First-principles data

thermal-mode ALD of NbSi$_2$, step 1 NbF$_5$, step 2 SiH$_2$I$_2$, on the Si-terminated NbSi$_2$(10-12) growth surface, doses: 10 Pa for 2 s then 100 Pa for 10 s, with 5 s purges
functional: a mean-field microkinetic model on optB88-vdW//rev-vdW-DF2 (worse than guessing on published processes)
remark: this model missed its lab check; depends on steps whose barriers are unknown; some by-products' volatility is assumed; saturation is unsure, as dense layers rebuild the surface; self-limited growth; the amount may depend on the film's assumed reach
net growth per cycle (GPC) of Nb at 300 °C: 5.8 atoms/nm²
net growth per cycle (GPC) of Si at 300 °C: 12 atoms/nm²
net growth per cycle (GPC) of Nb at 400 °C: 4.4 atoms/nm²
net growth per cycle (GPC) of Si at 400 °C: 8.7 atoms/nm²